## Cs2Au2Te5Se [C2]
PET-OMat-S (machine-learned potential) results
bulk elastic modulus: 10 GPa

## Cu6Ge2S [P-62m]
DFT (PBEsol) results
bulk elastic modulus: 127 GPa

## ZnHgBe2Te4 [P3m1]
DFT (PBEsol) results
bulk elastic modulus: 51 GPa

## LuLiS2 [I4_1/amd]
PET-OMat-S (machine-learned potential) results
bulk elastic modulus: 52 GPa